| Formula | Case | Functional | Remark | Result |
|---|---|---|---|---|
| bare Ru(0001) | reaction WF4* → WF3* + F* (further dissociation; following WF6 → WF5* + F* and then WF5* → WF4* + F*; the grafted W is bonded to three Ru of the surface), 1.01 nm² cell | r²SCAN+rVV10 | - | q_Bader of the reacting Ru atom at the TS 0.05 e; q_Bader of the reacting W atom at the TS 2.04 e; q_Bader of the reacting F atom at the TS -0.68 e |
| bare RuO2(110) slab | reaction aniline → C6H6N* + H* (by C-H scission), A = 1.18 nm² per cell | r²SCAN+rVV10 | r2SCAN+rVV10's magnetism here may be an artefact | Bader partial charge on the reacting Ru atom in the transition-state structure 1.72 e; Bader partial charge on the reacting O atom in the transition-state structure -0.97 e; Bader partial charge on the reacting C atom in the transition-state structure -0.30 e; Bader partial charge on the reacting H atom in the transition-state structure 0.45 e |